DFT results

CoS4TiV in P-1 was studied in r2SCAN meta-GGA, where its ρ equals 4.13 g/cc, its E_hull (compound itself excluded from the hull) equals 6 meV/atom and its cohesion energy equals 4.89 eV per atom.
TiNi2Si2 in I4/mmm was studied in r2SCAN meta-GGA, where its bulk modulus B equals 180 GPa.